Rh<sub>5</sub>Mg<sub>2</sub>H<sub>13</sub> [P4/mmm] / DFT-r2SCAN / E<sub>f</sub>: -0.11 eV/atom
NiMn<sub>3</sub>Ta<sub>2</sub> [P4/mmm] / DFT-r2SCAN / E<sub>f</sub>: -0.10 eV/atom
La6Mn4P4O7 [R-3m] / DFT-r2SCAN / E<sub>f</sub>: -2.52 eV/atom
Li3Mo2N4 [P3m1] / DFT-r2SCAN / E<sub>f</sub>: -0.73 eV/atom